First-principles data

We ran DFT (r2SCAN) on Fr2HfTe3O12 [R-3m] and found that its electron mass (in the ab plane) is 0.43 m_e and its electron mass (along c) is 0.38 m_e.